Simulation summary

Formula & Space group & Case & Method & Remark & Result \\
\hline
KAgF6 & R-3m & at 4.5 GPa & SCAN+rVV10 & - & volume 12.6 A^3/atom \\
PdCuBa₄O₆ & C2/m, no. 12 & - & PET-OMat-S (machine-learned potential) & - & volume 17.9 A^3/atom \\
wurtzite CdTe & - & - & B1WC & - & lowest Γ-point phonon frequency excluding acoustic modes (imaginary reported as negative) 28.35 cm^-1 \\
SnPt₂Rh & P4/mmm, no. 123 & -2.4% [110] uniaxial strain & HSE06 & without LO-TO splitting & highest optical phonon frequency at Γ 216 cm^-1 \\
NbRb₂SeCl₅ & I4mm, no. 107 & - & LDA & - & theoretical band gap 1.42 eV \\
Al₃GaIn₃P₇ & R3m, no. 160 & - & r²SCAN & - & orientationally averaged effective hole mass (harmonic average) 0.333 m₀ \\
Bi₂Lu₅LaO₆ & Cm, no. 8 & - & HSE06 & - & ΔEf -2.85 eV/atom \\
MoZrSi & Pnma, no. 62 & - & r²SCAN & - & density of states within about 0.4 eV of the Fermi energy 0.431 states/eV per atom; G_Hill 107.3 GPa; Hill-averaged Young's modulus 270.4 GPa; Hill-averaged Poisson ratio 0.260; speed of sound (longitudinal, polycrystalline) 6.843 km/s; polycrystalline transverse sound velocity 3.898 km/s \\
CsAsS₂ & R-3m, no. 166 & - & MACE-MPA-0 (machine-learned potential) & - & lowest Γ-point phonon frequency excluding acoustic modes (imaginary reported as negative) -99.08 cm^-1 \\
Sc3Se2O2 & C2/m & - & N12 & - & ΔEf -2.24 eV/atom \\
Al3N2As & I-4m2 & on the lattice of Ga3N2As & LDA & - & theoretical band gap 0.00 eV \\
NiRh₂V & P4/mmm, no. 123 & lattice parameters set to TiRh₂Ni values & r²SCAN & doubtful & lowest Γ-point phonon frequency excluding acoustic modes (imaginary reported as negative) 119.8 cm^-1 \\
MgBaO₂ & P4/nmm, no. 129 & - & optB88-vdW & - & volume 15.2 A^3/atom \\
K3SbS2Se2 & Fmm2 & - & PBEsol & - & bulk modulus K 15 GPa \\
NaLi2BrI2 & I4/mmm & at 2 GPa & r²SCAN & - & volume 25.0 A^3/atom \\
AlCu₂Mg₂ & Immm, no. 71 & - & PBEsol & - & speed of sound (longitudinal, polycrystalline) 5.673 km/s; polycrystalline transverse sound velocity 3.180 km/s; Debye characteristic temperature from elastic data 417.3 K \\